Calculated properties

According to a mean-field microkinetic model on optB88-vdW//rev-vdW-DF2 (worse than guessing on published processes), thermal ALD of CuAl2 on Al/Cu-terminated θ-CuAl2(101) from [Cu(iPr-amd)]2, then Al(N(CH3)2)3, then H2 (doses: 10 Pa for 2 s then 100 Pa for 10 s then 100 Pa for 10 s, with 5 s purges, iPr-amd: N,N'-diisopropylacetamidinate) (remark: this model missed its lab check; growth from the precursor alone may be false; the precursor already loosens a ligand as it lands; the model has no sink for the precursor's carbon, so any that stays limits growth; saturation is unsure, as dense layers rebuild the surface; unlimited, CVD-like growth from an endless supply of gas, off the film's composition, with solid AlN favoured; the amount may depend on the film's assumed reach; the co-reactant alone keeps depositing its own metal) has a net Al growth per cycle at 400 °C of 1500 atoms/nm² and a net Cu growth per cycle at 400 °C of 51 atoms/nm².
At the level of a mean-field microkinetic model on optB88-vdW//rev-vdW-DF2 (worse than guessing on published processes), thermal ALD of RuAl on Al/Ru-terminated RuAl(110) from RuCl4, then AlH3(N(CH3)3) (doses: 10 Pa for 2 s then 100 Pa for 10 s, with 5 s purges) (remark: this model missed its lab check; growth from the precursor alone may be false; some by-products' volatility is assumed; the cycles deposit an excess of the co-reactant's metal, off the film's composition, with solid Al4C3 favoured; the amount may depend on the film's assumed reach; the co-reactant alone keeps depositing its own metal) shows a net Al growth per cycle at 100 °C of 930000 atoms/nm² and a net Ru growth per cycle at 100 °C of 8.8 atoms/nm².
According to a mean-field microkinetic model on optB88-vdW//rev-vdW-DF2 (worse than guessing on published processes), thermal ALD of CuAl on Al/Cu-terminated η2-CuAl(001) (axes b < c < a) from [Cu(Me-amd)]2, then AlI3, then H2 (doses: 10 Pa for 2 s then 100 Pa for 10 s then 100 Pa for 10 s, with 5 s purges, Me-amd: N,N'-dimethylacetamidinate) (remark: this model missed its lab check; growth from the precursor alone may be false; the precursor already loosens a ligand as it lands; the model has no sink for the precursor's carbon, so any that stays limits growth; no growth of CuAl, with solid C favoured; that may be false, as this functional puts deposition too far uphill) has a net Al growth per cycle at 100 °C of 0.00 atoms/nm² and a net Cu growth per cycle at 100 °C of 0.00 atoms/nm².
According to a mean-field microkinetic model on rev-vdW-DF2 (worse than guessing on published processes), thermal ALD of Ni2Al3 on Al-terminated Ni2Al3(10-11) from NiCp(NO), then Al(CH3CH(CH2)CH3)3 (doses: 10 Pa for 2 s then 100 Pa for 10 s, with 5 s purges) (remark: this model missed its lab check; growth from the precursor alone may be false; the model has no sink for the precursor's carbon, so any that stays limits growth; no growth of Ni2Al3, with solid AlN favoured; that may be false, as this functional puts deposition too far uphill; the co-reactant alone keeps depositing its own metal) has a net Al growth per cycle at 100 °C of 0.00 atoms/nm² and a net Ni growth per cycle at 100 °C of 0.00 atoms/nm².